Computed values

We ran r2SCAN-D4//ωB97X-D3(BJ) on gaseous Mo(NtBu)(OH) (name: (tert-butylimido)(hydroxo)molybdenum) (remark: not checked against measurements) and found that its vertical ionization energy is 7.58 eV, its adiabatic IP is 6.92 eV, its E(neutral) − E(anion) with both at the neutral equilibrium geometry is 0.48 eV, its adiabatic electron affinity is 0.56 eV and its anion vertical electron detachment energy (VEDE) is 0.54 eV.

When gaseous SnF(NH2)2 (name: diamidofluorotin) is calculated with PBE0-D3(BJ)//ωB97X-D3(BJ) (remark: not checked against measurements), the vertical ionization energy is 8.36 eV, the adiabatic IP is 7.60 eV, the E(neutral) − E(anion) with both at the neutral equilibrium geometry is 1.76 eV, the adiabatic electron affinity is 2.43 eV and the anion vertical electron detachment energy (VEDE) is 3.05 eV.

We ran r2SCAN-D4//ωB97X-D3(BJ) on gaseous PtBr (name: platinum monobromide) (remark: not checked against measurements; includes a large, rough spin-orbit shift) and found that its vertical ionization energy is 9.09 eV, its E(neutral) − E(anion) with both at the neutral equilibrium geometry is 2.35 eV and its adiabatic electron affinity is 2.35 eV.

We ran ωB97M-V//ωB97X-D3(BJ) on gaseous MoO2F2 (name: difluorodioxomolybdenum) (remark: not checked against measurements) and found that its vertical ionization energy is 12.47 eV, its adiabatic IP is 12.10 eV, its E(neutral) − E(anion) with both at the neutral equilibrium geometry is 1.20 eV, its adiabatic electron affinity is 2.19 eV and its anion vertical electron detachment energy (VEDE) is 2.98 eV.

When gaseous AlMe2(SMe) (name: (methanethiolato)dimethylaluminium) is calculated with B2GP-PLYP-D3(BJ)//ωB97X-D3(BJ) (remark: not checked against measurements), the vertical ionization energy is 8.98 eV, the adiabatic IP is 8.53 eV, the adiabatic electron affinity is 0.11 eV and the anion vertical electron detachment energy (VEDE) is 0.97 eV.

When gaseous SbClBr2 (name: dibromochloroantimony) is calculated with r2SCAN-D4//ωB97X-D3(BJ) (remark: not checked against measurements), the vertical ionization energy is 9.88 eV, the adiabatic IP is 9.80 eV, the E(neutral) − E(anion) with both at the neutral equilibrium geometry is 0.65 eV, the adiabatic electron affinity is 2.07 eV and the anion vertical electron detachment energy (VEDE) is 3.51 eV.

We ran r2SCAN-D4//ωB97X-D3(BJ) on gaseous InCl2(StBu) (name: (tert-butanethiolato)dichloroindium) (remark: not checked against measurements) and found that its vertical ionization energy is 9.19 eV, its adiabatic IP is 8.76 eV, its E(neutral) − E(anion) with both at the neutral equilibrium geometry is 0.67 eV, its adiabatic electron affinity is 2.03 eV and its anion vertical electron detachment energy (VEDE) is 3.04 eV.

We ran B2GP-PLYP-D3(BJ)//ωB97X-D3(BJ) on gaseous GeH (name: germylidyne radical) (remark: not checked against measurements) and found that its vertical ionization energy is 7.73 eV, its adiabatic IP is 7.73 eV, its E(neutral) − E(anion) with both at the neutral equilibrium geometry is 1.06 eV, its adiabatic electron affinity is 1.08 eV and its anion vertical electron detachment energy (VEDE) is 1.07 eV.

We ran ωB97M-V//ωB97X-D3(BJ) on gaseous Ru(iPrCp) (name: (isopropylcyclopentadienyl)ruthenium) and found that its vertical ionization energy is 5.52 eV.

We ran CCSD(T)//ωB97X-D3(BJ) on gaseous Ir(CO)2 (name: dicarbonyliridium) (remark: not checked against measurements) and found that its vertical ionization energy is 8.52 eV, its adiabatic electron affinity is 2.15 eV and its anion vertical electron detachment energy (VEDE) is 2.81 eV.

We ran r2SCAN-D4//ωB97X-D3(BJ) on gaseous Hf(NHMe)(OMe)3 (name: trimethoxo(methylamido)hafnium) (remark: not checked against measurements) and found that its vertical ionization energy is 7.74 eV and its adiabatic IP is 7.38 eV.

When gaseous MoCl3I (name: trichloroiodomolybdenum) is calculated with CCSD(T)//ωB97X-D3(BJ) (remark: not checked against measurements), the vertical ionization energy is 8.44 eV, the adiabatic IP is 8.45 eV and the adiabatic electron affinity is 2.87 eV.

When gaseous VH (name: vanadium monohydride) is calculated with r2SCAN-D4//ωB97X-D3(BJ) (remark: not checked against measurements), the vertical ionization energy is 7.26 eV, the adiabatic IP is 7.25 eV, the E(neutral) − E(anion) with both at the neutral equilibrium geometry is 0.42 eV, the adiabatic electron affinity is 0.44 eV and the anion vertical electron detachment energy (VEDE) is 0.46 eV.

We ran B2GP-PLYP-D3(BJ)//ωB97X-D3(BJ) on gaseous MoCl3Br2 (name: dibromotrichloromolybdenum) (remark: not checked against measurements) and found that its vertical ionization energy is 8.64 eV, its E(neutral) − E(anion) with both at the neutral equilibrium geometry is 3.45 eV, its adiabatic electron affinity is 3.97 eV and its anion vertical electron detachment energy (VEDE) is 4.02 eV.

When gaseous NbBr4 (name: niobium tetrabromide) is calculated with B2GP-PLYP-D3(BJ)//ωB97X-D3(BJ) (remark: not checked against measurements), the vertical ionization energy is 7.31 eV, the adiabatic IP is 7.23 eV, the E(neutral) − E(anion) with both at the neutral equilibrium geometry is 2.24 eV, the adiabatic electron affinity is 2.61 eV and the anion vertical electron detachment energy (VEDE) is 2.85 eV.

We ran ωB97M-V//ωB97X-D3(BJ) on gaseous Rh(iPr-amd) (name: (N,N'-diisopropylacetamidinato)rhodium) (remark: not checked against measurements; a ground state's spin is unsure; spin-contaminated) and found that its vertical ionization energy is 6.27 eV, its adiabatic IP is 6.13 eV and its adiabatic electron affinity is 0.29 eV.

We ran CCSD(T)//ωB97X-D3(BJ) on gaseous Si(OH)(OtBu) (name: (tert-butoxo)(hydroxo)silicon) (remark: not checked against measurements) and found that its vertical ionization energy is 9.13 eV and its adiabatic IP is 8.48 eV.

We ran r2SCAN-D4//ωB97X-D3(BJ) on gaseous AsCl2(SH) (name: dichloro(sulfanyl)arsine) (remark: not checked against measurements) and found that its vertical ionization energy is 9.75 eV, its adiabatic IP is 9.51 eV, its adiabatic electron affinity is 1.94 eV and its anion vertical electron detachment energy (VEDE) is 3.25 eV.

When gaseous As(SiMe3)Cl2 (name: dichloro(trimethylsilyl)arsine) is calculated with ωB97M-V//ωB97X-D3(BJ) (remark: not checked against measurements), the vertical ionization energy is 8.75 eV, the adiabatic IP is 8.22 eV, the adiabatic electron affinity is 1.63 eV and the anion vertical electron detachment energy (VEDE) is 3.59 eV.

When gaseous Se(OH) (name: hydroxoselenium) is calculated with B2GP-PLYP-D3(BJ)//ωB97X-D3(BJ) (remark: not checked against measurements), the vertical ionization energy is 9.20 eV, the adiabatic IP is 9.08 eV, the E(neutral) − E(anion) with both at the neutral equilibrium geometry is 1.50 eV, the adiabatic electron affinity is 1.70 eV and the anion vertical electron detachment energy (VEDE) is 1.81 eV.

When gaseous GaCl(AsH3) (name: (arsine)chlorogallium) is calculated with B2GP-PLYP-D3(BJ)//ωB97X-D3(BJ) (remark: not checked against measurements), the vertical ionization energy is 9.11 eV, the adiabatic IP is 8.31 eV, the E(neutral) − E(anion) with both at the neutral equilibrium geometry is 0.08 eV, the adiabatic electron affinity is 0.22 eV and the anion vertical electron detachment energy (VEDE) is 0.37 eV.

We ran PBE0-D3(BJ)//ωB97X-D3(BJ) on gaseous SnH3(SMe) (name: trihydrido(methanethiolato)tin) (remark: not checked against measurements) and found that its vertical ionization energy is 8.77 eV, its adiabatic IP is 8.45 eV, its adiabatic electron affinity is 0.26 eV and its anion vertical electron detachment energy (VEDE) is 1.55 eV.

When gaseous TiBr4 (name: titanium tetrabromide) is calculated with PBE0-D3(BJ)//ωB97X-D3(BJ), the vertical ionization energy is 10.33 eV.

We ran CCSD(T)//ωB97X-D3(BJ) on gaseous AlMe2F (name: fluorodimethylaluminium) and found that its vertical ionization energy is 10.42 eV and its adiabatic IP is 9.68 eV.